Q: What does DFT-PBEsol give for gallium aluminum indium nitride (Ga4AlInN6) (Cmmm, #65) (under uniaxial strain of +1.6% in the [001] direction, other dimensions fixed)?
A: The softest optical mode frequency at q = 0 (negative if unstable) is -74.81 1/cm.

Task: estimate the PET-OMat-S (machine-learned potential) result for CrCdO2 (R-3m).
Answer: softest optical mode frequency at q = 0 (negative if unstable) 41.74 1/cm

Task: estimate the MACE-MPA-0 (machine-learned potential) result for Ge1 Hg2 Te4 (I-4, #82).
Answer: softest optical mode frequency at q = 0 (negative if unstable) 32.75 1/cm

Q: What does HISS give for Ca6Ga2O (Fm-3m)?
A: The softest optical mode frequency at q = 0 (negative if unstable) is -55.94 1/cm.

Q: What does PET-OMat-S (machine-learned potential) give for tantalum vanadium gallium silicide (Ta4V6GaSi) (P-3m1, #164)?
A: The softest optical mode frequency at q = 0 (negative if unstable) is 86.84 1/cm.

Task: estimate the PET-MAD-S 1.6 (machine-learned potential) result for Al1 As4 Ga6 N3 (Imm2, #44).
Answer: softest optical mode frequency at q = 0 (negative if unstable) 55.35 1/cm

Task: estimate the MACE-MPA-0 (machine-learned potential) result for the Lu-Au-Cu-Ga compound Lu4AuCu2Ga (R-3m, #166).
Answer: softest optical mode frequency at q = 0 (negative if unstable) 47.69 1/cm

Task: estimate the DFT-PBEsol result for In2 Pb1 Pd8 Sb4 Sn1 (Cmmm, #65).
Answer: softest optical mode frequency at q = 0 (negative if unstable) -107.2 1/cm

Q: What does PET-OMat-S+D3(BJ) (machine-learned potential) give for ordered InTe0.5Se0.5 (P-6m2, #187)?
A: The softest optical mode frequency at q = 0 (negative if unstable) is 17.49 1/cm.

Task: estimate the DFT-PBEsol result for calcium magnesium gold phosphide (Ca3Mg2Au2P4) (P-3m1, #164).
Answer: softest optical mode frequency at q = 0 (negative if unstable) 48.84 1/cm, reflectivity R(λ = 589 nm) 44.47 %, RI at 589 nm 4.376, imaginary refractive index (589 nm) 1.618, RI at 193 nm 1.176 and imaginary refractive index (193 nm) 2.001

Task: estimate the DFT-PBEsol result for the Nb-Au compound Nb4Au3 (P6/mmm, #191).
Answer: softest optical mode frequency at q = 0 (negative if unstable) 34.28 1/cm

Q: What does PET-MAD-S 1.6 (machine-learned potential) give for cesium potassium hafnium sulfide (Cs2K2HfS4) (C222, #21)?
A: The softest optical mode frequency at q = 0 (negative if unstable) is -26.60 1/cm.

Q: What does SevenNet-l3i5 (machine-learned potential) give for MnFe3Co (I4mm) (remark: doubtful: it relaxed to a cell whose proportions differ from the given one's by over 8%)?
A: The softest optical mode frequency at q = 0 (negative if unstable) is 138.1 1/cm.

Task: estimate the DFT-PBEsol result for the V-Mn-Ir-Au compound VMnIrAu (Pmmm, #47) (remark: doubtful).
Answer: softest optical mode frequency at q = 0 (negative if unstable) 86.68 1/cm

Task: estimate the DFT-PBEsol result for barium zirconium tin oxide (Ba2ZrSnO6) (P4/mmm, #123).
Answer: softest optical mode frequency at q = 0 (negative if unstable) 83.46 1/cm, mean high-frequency relative permittivity 4.768, long-wavelength index of refraction (isotropic average) 2.184 and signed birefringence (nε − nω) 0.006

Q: What does DFT-PBEsol give for Al1 In1 P1 Sb1 (P-4m2, #115)?
A: The softest optical mode frequency at q = 0 (negative if unstable) is 40.35 1/cm.